{"compound": "Ce3NbO4S3", "space_group": "Pbam", "method": "r2SCAN", "fully spin-polarised energy range at the top of the valence band [eV]": 2.19, "onset of opposite-spin states above the bottom of the conduction band [eV]": 0.33}
{"compound": "Fr1 O18 P6 V1 Zn1", "space_group": "P1", "method": "r2SCAN+U", "fully spin-polarised energy range at the top of the valence band [eV]": 1.15, "onset of opposite-spin states above the bottom of the conduction band [eV]": 1.24}
{"compound": "potassium radium uranium oxide (K₃Ra₂UO₆)", "space_group": "C2/m", "method": "r2SCAN+U", "fully spin-polarised energy range at the top of the valence band [eV]": 1.33, "onset of opposite-spin states above the bottom of the conduction band [eV]": 0.01}
{"compound": "ZnFeSnF6", "space_group": "C2", "method": "r2SCAN+U", "fully spin-polarised energy range at the top of the valence band [eV]": 0.80, "onset of opposite-spin states above the bottom of the conduction band [eV]": 0.11}